Simulation summary

Cu2BeO4 [Fd-3m] | the RPA on the rivals' mixture (on r2SCAN's orbitals) | ΔE_RPA relative to the competing phase mixture: 134 meV atom⁻¹
hexagonal AlB₄C₄Li [P6₃mc, No. 186] | the RPA on the rivals' mixture (on r2SCAN's orbitals) | ΔE_RPA relative to the competing phase mixture: 44 meV atom⁻¹